Computed values

r²SCAN+rVV10//rev-vdW-DF2 run on reaction Ru(hfac)2* → Ru(CF3C(O)CC(CF3)O)(hfac)* + H* on Ru(0001), hfac: hexafluoroacetylacetonate (remark: this method puts whole depositions too far uphill) finished: reaction energy with each species adsorbed separately = 0.28 eV